DFT results

Calculations on an F atom (bonded to Ti) of intact adsorbed TiF4 on bare Mo(110) (coverage 0.89 per nm²) with RPBE ΔSCF on r2SCAN+rVV10 geometries (remark: its lab check passed, but had no case like this) yield a core-level F 1s binding energy (from the Fermi level, calibrated to one measured line) of 684.05 eV. Calculations on an In atom (neighbours O at 2.11, 2.13, 2.14, 2.18 and 2.23 Å; nearest metal Ga at 2.95 Å; 4.95 Å from the defect) at an O vacancy with one H 2.3 Å away (charge 0; as H on metal; the missing O was bonded to 2 Ga and 1 Zn; the metals nearest to the vacant site are Ga at 1.6 Å, Zn at 2.6 Å, Ga at 2.9 Å, Zn at 3.4 Å and Ga at 3.4 Å) in amorphous In-Ga-Zn oxide (In:Ga:Zn = 2:3:1) with HSE06 on r2SCAN geometries (remark: a learned potential made the glass; this form is never the stable one in HSE06) yield a net s spin on the atom (in its PAW sphere) of 0.009 electrons, a net p spin on the atom (in its PAW sphere) of 0.004 electrons and a net d spin on the atom (in its PAW sphere) of 0.001 electrons. Calculations on a nearest-neighbor Ca_Ga–Va_O pair in β-Ga2O3 (space group C2/m, #12) (charge +2, spin 1/2, on the Ga site with 4 O at a mean 1.84 Å and the O site with 3 Ga at a mean 1.91 Å, about C1 symmetry, nucleus: Ga with 4 O at 1.81 to 1.90 Å, 1.9 Å from the atom with the most spin) with r2SCAN on HSE06 geometries yield a quadrupole coupling eQVzz/h of ⁶⁹Ga of 28.2 MHz and a net spin on the atom (in its Voronoi cell) of -0.007 electrons. Calculations on the aqueous conversion of [Fe(NH2OH)2(H2O)4]²⁺ (octahedral, quintet, ligand bound by 1 O on N and 1 amine N, protonated at O on N and amine N) to [Fe(NH2OH)2(H2O)4]²⁺ (octahedral, quintet, ligand bound by 2 O on N, protonated at amine N ×2) (ligand, in any protonation state: hydroxylamine) with ωB97M-V/SMD//B3LYP-D4 with no outer waters (remark: not checked against measurements) yield a standard Gibbs energy change at 25 °C of 15.1 kJ/mol. With HSE06 on r2SCAN geometries, we obtain for Na_i at the 90° Shockley partial in cubic Ge (space group Fd-3m, #227) (Burgers vector 1/6⟨112⟩, line along ⟨110⟩, glide plane (111), core structure: glide set, with the double-period reconstruction, one defect per 16.1 Å of line) (remark: the same calculation in r2SCAN missed its lab check in Si; an electronic state is unsure) a binding energy to the dislocation (positive if they attract, charge +1) of 1.04 eV. With rev-vdW-DF2, we obtain for the cleavage of CH3CCHNCH3* into CH3NCHCCH2* and H* on the Al/Cu-terminated (101) surface of θ-phase CuAl2 (remark: this method missed its lab check; the surface itself rearranges) an activation barrier from the adsorbed reactant of 1.34 eV. With r2SCAN, we obtain for an O atom (bonded to 3 Ga; 3.29 Å from the defect) at an O vacancy (charge 0; the missing O was bonded to 1 In, 1 Ga and 1 Zn; nearest metals Ga at 1.5 Å, In at 1.6 Å, Zn at 2.2 Å, Ga at 3.3 Å and Ga at 3.6 Å) in a-InGaZnO (In:Ga:Zn = 1:4:1) (remark: not checked against measurements; a learned potential made the glass; with the core hole its sign may differ) an initial-state O 1s binding-energy shift (relative to its element's mean in the defect-free film) of -0.22 eV and an initial-state O 1s binding-energy shift (relative to the same atom without the defect) of 0.08 eV. With HSE06 ΔSCF on r2SCAN geometries, we obtain for Si on Y's site next to a vacancy of Y in cubic Y2O3 (space group Ia-3) (charge -2, on the Y site with 6 O at 2.25 to 2.33 Å, atom: O with 1 Si at 1.64 Å and 2 Y at 2.43 to 2.46 Å, 1.6 Å from the defect) (remark: such values missed their lab check) a core-level O 1s binding-energy shift (relative to the perfect crystal) of -0.01 eV. Calculations on the reaction Zr(N(CH3)2)3(Cp)* + H* → Zr(N(CH3)2)3* + CpH* on Al-terminated D023-ZrAl3(110) with rev-vdW-DF2 (remark: this method missed its lab check; a lower path, on which other bonds change too, may exist; a lower minimum lies just before the saddle) yield an activation barrier from the separately adsorbed reactants of 1.27 eV. With LAK on r2SCAN geometries, we obtain for a Ga atom (bonded to 5 O; 2.73 Å from the defect) at interstitial H (charge -1; as H on metal; nearest metals In at 1.7 Å, Ga at 2.7 Å, In at 2.8 Å, Ga at 2.8 Å and Ga at 3.4 Å) in amorphous indium gallium oxide with an atomic In:Ga ratio of 1:1 (remark: such values missed their lab check; a learned potential made the glass; usually not the lowest form at this charge) a quadrupole coupling C_Q of ⁷¹Ga of 16.1 MHz. Calculations on a nearest-neighbor Be_Ga–N_As pair in GaAs (charge -1) with r2SCAN (remark: such values missed their lab check, which had only other elements; one k-point can split like atoms by about 0.3 eV) yield an initial-state Ga 2p binding-energy shift from the perfect crystal (mean over 3 atoms 2.5 Å from the defect's centre) of 0.25 eV and an initial-state Ga 2p binding-energy shift from the perfect crystal (mean over 5 atoms 4.2 Å from the defect's centre) of -0.35 eV. With r2SCAN, we obtain for nitrogen substituting for oxygen together with added hydrogen near the amorphous Al2O3/amorphous InGaZnO4 interface (0.6 Å into the amorphous InGaZnO4 from interface 2) (remark: one site in one model; shallow levels aren't counted; the passivant doesn't stay bonded at the defect; includes a wider rearrangement of the stack; a more oxidized form may be more stable) a stable charge with the Fermi level at the VBM of amorphous InGaZnO4 of 6 e and a stable charge with the Fermi level at the CBM of amorphous InGaZnO4 of 0.00 e. With r2SCAN, we obtain for an extra Cl atom in amorphous Ta4N (in one cell, at the most stable site, with nearby atoms Ta 2.47, Ta 2.54, Ta 2.64, Ta 2.64, Ta 2.70 Å away) (remark: a most stable site has a host atom moved to another place, and a lower one may have been missed; a learned potential made the glass) a vibrational frequency of Cl in the fixed host (lowest of three modes) of 179 cm⁻¹, a vibrational frequency of Cl in the fixed host (middle of three modes) of 222 cm⁻¹ and a vibrational frequency of Cl in the fixed host (highest of three modes) of 310 cm⁻¹. Calculations on a (001)-cut slab of alpha-PbO2-type GeO2 (Pbcn) with 6 cationic layers and vacuum on both sides (indexed on a 4.3 × 5.3 × 4.8 Å cell, bare) with one-shot HSE06 on r2SCAN+rVV10 orbitals and geometries (remark: not checked against measurements; the k-mesh can miss a band edge) yield an ionisation energy (mean of both faces) of 9.96 eV and an electron affinity (mean of both faces) of 5.59 eV. Calculations on InGaZnO4 (R3m) with Sb on 11.1% of the Zn sites (1.4×10²¹ cm⁻³) (crystal with Ga and Zn in separate layers, periodic array of neutral dopants, at the undoped r2SCAN lattice, site symmetry m, no spin-orbit coupling) with TASK on r2SCAN geometries (remark: not checked against measurements; another form is close in energy, and other methods may prefer it) yield a Fermi level above the conduction band edge (undoped host with as many electrons in rigid bands) of 1.249 eV and a density of states at the Fermi level (undoped host with as many electrons in rigid bands) of 2.1e+21 per eV per cm³. With RPBE//rev-vdW-DF2, we obtain for the reaction Pt(CH2CHCH2)2* → Pt(CH2CHCH2)(CH2CHCH)* + H* on Si-terminated PtSi(011) (axes b < a < c) precovered with 2.5 H per nm² (1.58 nm² cell) (remark: the barrier may be too low, as DFT didn't follow the whole path) an activation barrier from the adsorbed reactant of 0.89 eV, an energy of the transition state relative to the gas-phase reactant of -1.41 eV and an energy of the transition state less that on the clean surface, both relative to the gas of 0.05 eV. Calculations on a nearest-neighbor Va_Si–H_i pair in β-Si3N4 (net spin 1 μB at charge -2 and 0 μB at charge -3) with DD-r2SCAN (remark: one charge is never the lowest (negative U); such values missed their lab check) yield a relaxation energy (charge -2, from the geometry of charge -3) of 0.84 eV, a Huang Rhys factor (charge -2, from the geometry of charge -3) of 12, an effective phonon energy (charge -2, along the -2/-3 configuration coordinate) of 59 meV, a relaxation energy (charge -3, from the geometry of charge -2) of 0.98 eV, a Huang Rhys factor (charge -3, from the geometry of charge -2) of 14 and an effective phonon energy (charge -3, along the -2/-3 configuration coordinate) of 63 meV. Calculations on a nearest-neighbor C_O–C_O pair in monoclinic ZrO2 (charge +1, spin 1/2, on the O site with 3 Zr at a mean 2.09 Å and the O site with 3 Zr at a mean 2.09 Å, about C1 symmetry, nucleus: O with 4 Zr at 2.13 to 2.34 Å, 2.74 Å from the atom with the most spin) with r2SCAN on HSE06 geometries yield a quadrupole coupling eQVzz/h of ¹⁷O of -0.88 MHz and a net spin on the atom (in its Voronoi cell) of 0.015 electrons. With HSE06, we obtain for an O atom (bonded to 1 Si at 1.67 Å and 2 Hf at 2.13 to 2.29 Å; 2.3 Å from the defect's centre; 0.2 Å into the amorphous SiO2 from the SiO2/HfO2 interface nearest the channel's upper face) at an O vacancy (charge +2; 0.9 Å into the amorphous HfO2 from the SiO2/HfO2 interface nearest the channel's upper face) in a stack of HfO2 on Si(110) with an interfacial SiO2 layer (remark: one small model of the interface; includes a wider rearrangement of the stack) an intrinsic-atomic-orbital (IAO) charge of O (ground state) of -0.88 e. Calculations on CH3CH(CH3)OH(ads) → CH3CH(CH3)O(ads) + H(ads) on Ti5Si3(0001) with mixed Si/Ti termination with rev-vdW-DF2 (remark: the program warned about an electronic state; the saddle is mainly another motion than the bond's breaking) yield a O-H distance in the transition state (breaking bond) of 1.05 Å, a magnitude of the transition state's imaginary frequency (rigid slab) of 23 cm-1, a net Bader charge on the adsorbate in the transition state of -0.22 e and a zero-point correction to the forward barrier of -0.10 eV. With HSE06 on r2SCAN geometries, we obtain for an O atom (neighbours Ga at 1.90 Å (which has 5 O), Ga at 1.90 Å (4 O), In at 2.09 Å (4 O); 4.33 Å from the defect) at an O vacancy holding one H (charge 0; as H on metal; the missing O was bonded to 1 In and 3 Zn; nearest metals Zn at 2.0 Å, Zn at 2.0 Å, In at 2.2 Å, Zn at 2.8 Å and In at 3.0 Å) in a-InGaZnO (In:Ga:Zn = 3:1:1) (remark: a learned potential made the glass; it may ionize in a larger cell; this form is never the stable one in HSE06) a net s spin on the atom (in its PAW sphere) of 0.008 electrons and a net p spin on the atom (in its PAW sphere) of 0.036 electrons. With HSE06 ΔSCF on r2SCAN geometries, we obtain for an O atom (neighbours Ga at 1.83 Å (which has 4 O), Ga at 1.85 Å (4 O), Zn at 1.97 Å (4 O)) in amorphous Ga-Zn oxide (Ga:Zn = 2:1) (defect-free, quenched sample 5) (remark: not checked against measurements; a learned potential made the glass) a core-level O 1s binding-energy shift (relative to its element's mean in the defect-free film) of 0.06 eV. Calculations on the etch step (*O)2SiCl2 + HCl(g) + H2O(g) → (*O)SiCl3 + *OH + H2O(g) (HCl breaking the Si-O back bond, with H2O as the proton's relay) on (0001)-oriented α-quartz (SiO2) with 9.7 × 10¹⁴ geminal surface hydroxyls per cm² (1.44 nm² cell) with r2SCAN+rVV10 (remark: this method missed its lab check on barriers; a lower path may exist; a proton is already shared or passed in the adsorbed state) yield an activation barrier (from the adsorbed state) of 2.08 eV. With DD-r2SCAN, we obtain for Zn on Al's site in alpha-Al2O3 (space group R-3c) (net spin 1 μB at charge 0 and 0 μB at charge -1) a mass-weighted displacement ΔQ between the charge states (0/-1) of 1.67 amu^½ Å and a largest displacement of an atom between the charge states (0/-1) of 0.16 Å.